DFT results

formula & space group & functional & remark & result \\
\hline
BiNb2O6F & Imma & r2SCAN+rVV10 & with spin-orbit coupling & energy above competing phases 101 meV/atom \\
TbIrPb intermetallic & P$\bar{6}$2m, no. 189 & DFT (r2SCAN) & with spin-orbit coupling & energy above competing phases 41 meV/atom \\
Y16Bi15CrO48 & P1 & DFT (r2SCAN) & with spin-orbit coupling & energy above competing phases 90 meV/atom \\
yttrium bismuth technetium oxide Y$_{6}$Bi$_{17}$TcO$_{36}$ & P1, no. 1 & DFT (r2SCAN) & with spin-orbit coupling & energy above competing phases 109 meV/atom \\
rhenium iron silicide Re$_{2}$FeSi & Imm2, no. 44 & DFT (r2SCAN) & with spin-orbit coupling & energy above competing phases 107 meV/atom \\
YCuTe2 & P3m1 & r2SCAN+rVV10 & with spin-orbit coupling & energy above competing phases 31 meV/atom \\
Bi15AlZr8O40 & P1 & r2SCANh & with spin-orbit coupling & energy above competing phases 89 meV/atom \\
chromium telluride CrTe$_{5}$ & P2/m, no. 10 & r2SCAN+rVV10 & with spin-orbit coupling & energy above competing phases 52 meV/atom \\
Bi15Zr16SbO56 & R-3m & DFT (r2SCAN) & with spin-orbit coupling & energy above competing phases 98 meV/atom \\
AgAlGeSe$_{4}$ & I$\bar{4}$, no. 82 & r2SCAN+rVV10 & - & energy above competing phases 41 meV/atom; cohesive energy 3.61 eV/atom \\
Ti4TaN4 & I4/m & DFT (r2SCAN) & with spin-orbit coupling & energy above competing phases 42 meV/atom \\
RhAsPo & P2$_{1}$3, no. 198 & r2SCAN+rVV10 & with spin-orbit coupling & energy above competing phases 59 meV/atom \\